| Crystal | Symmetry | Functional | Remark | ΔEf [eV atom⁻¹] |
|---|---|---|---|---|
| Sn₄GeSi₇ | Pm | DFT-PBEsol | - | 0.10 |
| InAu₂Sn | F4̄3m | DFT-PBE | - | 0.06 |
| Li₇Mg | P6̄m2 | DFT-r2SCAN | - | -0.01 |
| Cd₄SSe₂Te | Pm | PET-MAD-S 1.6 (machine-learned potential) | - | -0.71 |
| GaSbBN₃ | P3m1 | DFT-PBE | - | 0.22 |
| FeNbSe4 | P-6m2 | DFT (LDA) | doubtful: it includes the strain energy of another functional's geometry | -0.56 |
| ordered ZnSe₀.₇₅S₀.₂₅ | Pm3̄m | MACE-MPA-0 (machine-learned potential) | - | -0.44 |
| ordered CdS₀.₇₅Se₀.₂₅ | P3m1 | DFT-r2SCAN | - | -0.81 |
| TiSn₃S₆Se₂ | Cm | DFT-PBEsol | - | -0.59 |
| GeHfO4 | P-6m2 | LAK | doubtful: it includes the strain energy of another functional's geometry | -2.72 |
| Pb₂TiSiO₆ | Fm3̄m | MACE-MPA-0 (machine-learned potential) | - | -2.22 |
| PdCo₂ | P3̄m1 | DFT-PBEsol | doubtful: it includes the strain energy of another functional's geometry | 0.10 |